Calculated properties

orthorhombic Zr4Nb4Al3Ga (No. 38) was studied in r2SCAN (remark: doubtful: the cell and its end members may not have kept one structure), where its ZrNbGa–ZrNbAl mixing energy (I4/mmm endmembers as reference) equals 0.713 meV per atom.